compound, case, theory, remark, activation energy from the adsorbed reactant [eV]
bond scission of adsorbed CH3NCH that gives CH3N* and CH* on the Al-terminated (100) surface of NiAl, -, rev-vdW-DF2, this method missed its lab check, 1.22
reaction Si3H8* → SiH3SiHSiH3* + H* on Ni-terminated δ-Ni2Si(100) (axes b < a < c) precovered with 2.9 CH2CHCH2 per nm², 1.05 nm² cell, rev-vdW-DF2, "this method missed its lab check on clean surfaces' barriers; the layer rearranges into a higher form than its reference, and a lower one may exist; an adsorbate has partly split; it may split as it lands", 0.23